DFT results

indium zinc oxide (amorphous, 5 In per 1 Zn), O atom (bonded to 3 In and 1 Zn; to 4 In without the defect; 2.57 Å from the defect) at interstitial H (charge -1; as H on metal; nearest metals In at 1.8 Å, In at 2.3 Å, In at 2.5 Å, In at 3.1 Å and In at 3.1 Å) by HSE06 on r²SCAN geometries (remark: such values missed their lab check; a learned potential made the glass; usually not the lowest form at this charge; includes a lasting rearrangement of the glass; the sign means little, as η is near 1) => quadrupole coupling C_Q of ¹⁷O 3.51 MHz
TS3 for Sc–N bond cleavage in ScF$_{2}$(H$_{2}$O)-NHSc(OH)$_{2}$(H$_{2}$O) (ScN cluster model) by aqueous HF$_{2}$⁻, 3 further explicit waters, etchant at 1 mol/L, a path on which the metal first binds the new group; at this point: Sc-N breaks and H transfer by ωB97M-V/SMD//B3LYP-D4 => Sc-N Wiberg bond order (bond to the leaving group) 0.11, intrinsic atomic orbital charge on the central Sc 1.45 e, intrinsic atomic orbital charge on the leaving N -0.99 e
CdSe [P63mc], wurtzite structure, in shear on (10-10) along [-12-10], other stresses relaxed by PBEsol => true shear stress (at 1.4% shear strain) 0.23 GPa, true shear stress (at 3.5% shear strain) 0.50 GPa, true shear stress (at 7% shear strain) 0.96 GPa, true shear stress (at 10.5% shear strain) 1.38 GPa, true shear stress (at 14% shear strain) 1.71 GPa, true shear stress (at 17.5% shear strain) 1.96 GPa
hexagonal BN [P6$_{3}$/mmc], layered hexagonal structure, (10-10)[-12-10] shear, other stresses relaxed by rev-vdW-DF2 (remark: past the first instability in r2SCAN+rVV10) => true shear stress (at 3.5% shear strain) 11.9 GPa, true shear stress (at 7% shear strain) 23.6 GPa, true shear stress (at 10.5% shear strain) 35.0 GPa, true shear stress (at 14% shear strain) 45.8 GPa, true shear stress (at 17.5% shear strain) 56.1 GPa, true shear stress (at 21% shear strain) 65.1 GPa